PBEsol gives ZrCo7 [Fm-3m] a heat of formation of 0.03 eV/atom. LDA predicts that RuCo2NiAl2 [P3m1] (at 2.5 GPa) has a near-Fermi-level density of states (DOS, window half-width ≈ 0.2 eV) of 1.043 states/eV per atom, a spin polarization P close to the Fermi level of 8.18 % and a maximum atom-resolved spin moment of 0.311 μ_B.